gas-phase protolysis WHCp2I + HI → WCp2I2 + H2 / ωB97X-D3(BJ) / W-H distance (reacting bond in the first reactant) 1.69 Å / W-H Mayer bond order (reacting bond in the first reactant) 0.88 / Hirshfeld charge on the W in the first reactant 0.23 e / H-I distance (reacting bond in the second reactant) 1.61 Å / H-I Mayer bond order (reacting bond in the second reactant) 0.99